When decomposition of surface-bound CH2C(CH)C(CH2)CH2 to CH2C(CH2)C(CH)CH* and H* on Ru/Si-terminated CsCl-type RuSi (110) is calculated with harmonic transition-state theory on rev-vdW-DF2 (remark: this method missed its lab check on barriers), the base-10 logarithm of the forward reaction rate constant in s⁻¹ at 200 °C is 7.0, the base-10 logarithm of the forward reaction rate constant in s⁻¹ at 300 °C is 8.0 and the base-10 logarithm of the forward reaction rate constant in s⁻¹ at 400 °C is 8.8.
We ran B2GP-PLYP-D3(BJ)//ωB97X-D3(BJ) on the gas-phase dissociative ionization e⁻ + MoCpH(CO) → MoCpH + CO⁺ + 2 e⁻ (remark: not checked against measurements; a ground state's spin is unsure) and found that its Eth (thermochemical, 0 K) is 16.06 eV.
We ran LDA on r2SCAN+rVV10 geometries on an isolated slab with 2 metal-atom layers built from bulk P42/nmc ZrO2 in the (101) orientation (hkl in the 3.6 × 3.6 × 5.2 Å cell setting, 4 H2O/45 Å² adsorbed on each face) (remark: not checked against measurements; sensitive to the arrangement of H) and found that its vacuum-level difference ΔE_vac between the two sides (absolute value) is 0.00 eV.
We ran HSE06 on r2SCAN+rVV10 geometries on P21/c ZrO2 doped with 12.5% Ce on cation sites, the dopants filling adjacent cation planes in turn perpendicular to the b axis of the polar phase (variable-cell relaxation to zero stress, Zr28Ce4O64 supercell) (remark: not checked against measurements) and found that its ΔE relative to the polar Pca2_1 phase is -32.2 meV per formula unit.
When one Na atom on free-standing graphene with a divacancy whose 4 rim atoms are replaced by O is calculated with rev-vdW-DF2 on r2SCAN+rVV10 geometries (remark: the same calculation in r2SCAN+rVV10 missed its lab check), the binding energy at the most stable site, relative to the free atom (positive = bound) is 1.54 eV, the ETS − E_free atom for penetration through the sheet is -0.55 eV, the most favorable site energy, adatom on the perfect sheet as reference is -0.83 eV and the energy difference between the penetration transition state and an adatom on the pristine sheet, positive if the transition state is higher is 0.16 eV.
When an ordered monolayer of the phosphonic acid C6H7O3P (R-PO(OH)2 → RPO3H* + ½ H2, R = phenyl) on bare Au(111) (3.43 molecules per nm², 1 per cell) is calculated with BEEF-vdW on rev-vdW-DF2 geometries (remark: this kind of calculation missed its lab check; such changes were mostly too negative; without the herringbone reconstruction), the work function shift ΔΦ on coating is -0.59 eV.
When an O atom (of a hydroxyl; neighbours Zn at 1.98 Å (which has 4 O), Zn at 2.05 Å (4 O), Zn at 2.06 Å (4 O); H at 0.989 Å; 0.99 Å from the defect) at interstitial H (charge +1; as a hydroxyl; nearest metals Zn at 2.3 Å, Zn at 2.4 Å, Zn at 2.8 Å, In at 2.9 Å and Zn at 2.9 Å) in amorphous phase of In-Ga-Zn-O with 4:2:3 cation stoichiometry is calculated with DFT-r2SCAN (remark: such values missed their lab check; a learned potential made the glass), the ¹⁷O C_Q is -5.25 MHz and the asymmetry parameter of the nuclear quadrupole interaction is 0.68.
When the aqueous cleavage of the Si-O bond of Si(OH)3-OSi(OH)F2 (a cluster model of SiO2) by acid hydrolysis with H3O⁺ (3 further explicit waters, etchant at 1 mol/L, associative path) is calculated with r2SCAN-D4/SMD//B3LYP-D4 (remark: this method missed its lab check; probably too high, as the hydronium must stay beside the bond), the ΔG of the reactant complex vs. separated reactants (25 °C) is 17.4 kJ mol⁻¹, the ΔG for forming the first intermediate, an adduct, from the separate reactants at 25 °C is 62.3 kJ mol⁻¹, the relative Gibbs energy of the adduct INT2 (25 °C, separated reactants as zero) is 82.1 kJ mol⁻¹ and the ΔGPC relative to isolated reactants (T = 25 °C) is 36.0 kJ mol⁻¹.
When an O atom (bonded to 2 In and 1 Ga; 3.52 Å from the defect) at interstitial H (charge -1; as a hydroxyl; nearest metals In at 2.4 Å, In at 2.7 Å, In at 2.7 Å, In at 2.8 Å and In at 3.0 Å) in amorphous In-Ga oxide (In:Ga = 1:2) is calculated with DFT-r2SCAN (remark: not checked against measurements; a learned potential made the glass; it may ionize in a larger cell; metals trap two of the electrons, and in HSE06 such forms are almost never as stable as charge +1; includes a lasting rearrangement of the glass; without the cell's charged background, about 0.2 eV higher per unit of positive charge; with the core hole its sign may differ), the initial-state O 1s core-level binding energy shift relative to the O average in the defect-free film is 0.04 eV and the initial-state oxygen 1s core-electron binding energy minus that of the same atom without the defect is 0.04 eV.
We ran DFT-HSE06 on substitutional Si on the Sn site in rutile SnO2 (charge +1, spin 1/2, about C2v symmetry, nucleus: Sn with 6 O at 2.06 to 2.11 Å, 4.85 Å from the atom with the most spin) (remark: the isotropic part lacks core polarization) and found that its A(¹¹⁹Sn) principal value (smallest in magnitude) is 7.71 MHz, its principal ¹¹⁹Sn hyperfine coupling constant of intermediate magnitude is 7.73 MHz and its A(¹¹⁹Sn) principal value (largest in magnitude) is 8.79 MHz.
We ran DFT-r2SCAN on a Ga atom (bonded to 5 O; to 4 O without the defect; 3.95 Å from the defect) at interstitial H (charge -1; as a hydroxyl; nearest metals Ga at 2.3 Å, In at 2.4 Å, Ga at 2.6 Å, Zn at 2.6 Å and In at 2.6 Å) in amorphous phase of In-Ga-Zn-O with 1:2:1 cation stoichiometry (remark: such values missed their lab check; a learned potential made the glass; metals trap two of the electrons, and in HSE06 such forms are almost never as stable as charge +1; includes a lasting rearrangement of the glass) and found that its nuclear quadrupole coupling constant C_Q of ⁷¹Ga is -20.2 MHz and its asymmetry parameter of the nuclear quadrupole interaction is 0.37.
When the reaction MoCl5 → MoCl4* + Cl* at a full inhibitor layer of (dimethylamino)trimethylsilane (bound by SiMe3(NMe2) + H* → SiC3H9* + C2H7N; 2.7 per nm²) on amorphous WO3 with 4.1 OH per nm² (a model of tungsten's native oxide) (1.46 nm² cell, gas at 10 Pa) is calculated with transition-state theory on rev-vdW-DF2//r2SCAN+rVV10 (remark: not checked against measurements; a higher saddle may lie on the way; a surface atom is drawn up, over an unknown barrier; an unconfirmed saddle; one patch of a glass that a learned potential made; with estimated vibrations), the base-10 logarithm of the reverse rate coefficient in s⁻¹ at 400 °C is 4.9.
We ran scalar-relativistic r2SCAN on the isolated neutral N–Ga diatomic system (minimum-energy electronic state among those found) and found that its energy spacing of the two most stable electronic configurations identified at an interatomic distance of 1.3 Å is 0.99 eV, its energy spacing of the two most stable electronic configurations identified at an interatomic distance of 1.4 Å is 0.29 eV, its energy spacing of the two most stable electronic configurations identified at an interatomic distance of 1.5 Å is 0.27 eV and its energy spacing of the two most stable electronic configurations identified at an interatomic distance of 1.6 Å is 0.74 eV.
When the SiH3SiH2SiH2* → SiH2SiH2* + SiH3* step on the Si-terminated ZrSi2(021) slab (bulk axes ordered c < a < b) is calculated with r2SCAN+rVV10//rev-vdW-DF2 (remark: the same calculation in rev-vdW-DF2 missed its lab check), the energy barrier for the surface reaction from the adsorbed initial state is 0.53 eV.
We ran DFT-r2SCAN on LuNi2Ge2 (space group I4/mmm) (remark: not checked against measurements) and found that its fraction of the Fermi surface area on open sheets is 75 %, its contribution of closed hole sheets to the total Fermi surface area is 22 % and its closed electron pocket share of the Fermi surface area is 4 %.
We ran scalar-relativistic Hartree-Fock on the isolated neutral Be–Mg diatomic system (lowest state found, E(AB) − E(A) − E(B)) (remark: not checked against measurements) and found that its interatomic potential at 0.25 Å is 784.5 eV, its interatomic potential at 0.3 Å is 561.6 eV, its interatomic potential at 0.35 Å is 418.1 eV, its interatomic potential at 0.4 Å is 311.1 eV, its interatomic potential at 0.45 Å is 232.6 eV and its interatomic potential at 0.5 Å is 175.2 eV.